DFT results

We ran r2SCAN+SOC on Hf2W2CN2 (No. 44) and found that its electronic DOS in a window of about ±0.2 eV centered on the Fermi energy is 0.436 states/eV per atom.
When In2NAs (No. 156) (biaxially strained by +3% in the (10-10) plane) is calculated with rSCAN, the electronic DOS in a window of about ±0.2 eV centered on the Fermi energy is 0.179 states/eV per atom.
When AuPt (P-6m2) is calculated with rev-vdW-DF2, the calculated band-gap energy is 0.0 eV. When Au0.5Pt0.5 (alloy) is measured, the band gap is 0 eV (metallic, no gap).
We ran r2SCAN+rVV10 on ordered Sn0.25Ge0.75O (No. 1) (biaxially strained by +2.25% in the (001) plane) and found that its maximum distance from Ge to its first-shell neighbors is 1.959 Å and its out-of-plane strain normal to (001) is -1.476 %.